Calculated properties

Crystal & System & Method & Remark & Result \\
\hline
low-density non-crystalline InGaZnO$_4$ (mass density 4.75 g/cm³) & O atom (bonded to 1 In and 2 Ga at 1.84 to 2.14 Å), defect-free, melt-quenched sample 3 & r²SCAN with semicore states & such values missed their lab check; a learned potential made the glass & C_Q (e²qQ/h) of ¹⁷O 4.35 MHz \\
a-InZnO (In:Zn = 1:1) & O atom (bonded to 3 In; 3.77 Å from the defect) at an O vacancy (charge 0; the missing O was bonded to 4 In; nearest metals In at 1.7 Å, In at 2.2 Å, In at 2.3 Å, In at 2.6 Å and Zn at 3.1 Å) & r²SCAN & such values missed their lab check; a learned potential made the glass; includes a lasting rearrangement of the glass & C_Q (e²qQ/h) of ¹⁷O 5.47 MHz; quadrupolar asymmetry parameter η$_Q$ 0.26 \\